DFT results

Q: What does r2SCAN+rVV10 and r2SCAN give for trigonal GaSiPS (P3m1, #156) (remark: signs depend on the cell's orientation)?
A: The piezoelectric matrix element d15 (strain-charge form) is 4.7 pC/N, the piezoelectric matrix element d22 (strain-charge form) is -0.3 pC/N, the piezoelectric matrix element d31 (strain-charge form) is 0.1 pC/N and the piezoelectric matrix element d33 (strain-charge form) is 0.2 pC/N.

Task: estimate the r2SCAN+rVV10 and r2SCAN result for tetragonal AgGaGeSe4 (I-4, #82) (remark: signs depend on the cell's orientation).
Answer: piezoelectric matrix element d14 (strain-charge form) -5.5 pC/N, piezoelectric matrix element d15 (strain-charge form) -3.0 pC/N, piezoelectric matrix element d31 (strain-charge form) 1.7 pC/N and piezoelectric matrix element d36 (strain-charge form) -7.2 pC/N